DFT results

crystal	symmetry	system	method	remark	⁶³Cu anisotropic hyperfine constant b (A∥ = a + 2b) [MHz]
quartz (silicon dioxide)	P3221	Cu_i–Hf_Si center, charge +2, spin 1/2, about C1 symmetry, nucleus: Cu with 4 O at 1.89 to 2.24 Å, part of the defect and with the most spin	DD-PBE0 on HSE06 geometries	transition-metal guests' couplings missed their lab check; the orbital term is left out, and may be large	300